With PBEsol, we obtain for Zr4C2TeSe (P-6m2) an enthalpy of formation of -1.17 eV/atom.
Calculations on Ga4P2SbAs (Pm) with MACE-MPA-0 (machine-learned potential) yield an enthalpy of formation of -0.32 eV/atom.
With PBEsol, we obtain for the (010) surface of TaNb2Mo2Si10 (Fmmm) (8.0 Å film) a workfunction of 4.33 eV.
With PET-OMat-S (machine-learned potential), we obtain for PtIr₂Fe (I4̄m2) an atomic volume of 13.8 A^3/atom.
Calculations on a film with its surfaces parallel to the (110) planes of GaCuNiRh (roughly 8 Å in thickness, outermost Cu sites occupied by Au) with PBEsol yield a calculated bandgap of 0.00 eV.
Calculations on a (001)-oriented surface of SnNiPd (P2₁/m) (t_film = 12.4 Å) with r2SCAN yield a density of states N(E) averaged over approximately E_F ± 0.2 eV of 0.392 states/eV per atom.
With r2SCAN, we obtain for neutral Pd_S in BiPdS (P2₁3) (24-atom simulation cell, with respect to the elemental phases) a formation enthalpy of 1.42 eV.
With r2SCAN+D3(BJ)-ATM, we obtain for AlAgGeSe₄ (I4̄) a calculated maximum gap around the Fermi energy of 1.832 eV and a calculated occupied-unoccupied gap of 1.832 eV. Experimentally, AlAgGeSe4 (phase not stated) has a band gap of 2.02 eV.